Calculated properties

Q: What does DFT-PBEsol give for atomic carbon adsorbed on the (111) surface of rhodium in Fm$\bar{3}$m (C adsorbed mid-terrace on unreconstructed vicinal (332), coordinated to 1 terrace Rh, close-packed B-type steps (triangular microfacet), terrace width 12.3 Å, one C per 8.0 Å of step) (remark: not checked against measurements; on a coarse k-mesh; may be a saddle)?
A: The E − E(most stable mid-terrace site) is 2.29 eV.